First-principles data

hybrid DFT (HSE06) predicts that Sr4CaH10 (R-3m) has a computed minimum direct band gap of 3.81 eV and a computed E<sub>gap</sub> with SO coupling of 1.59 eV.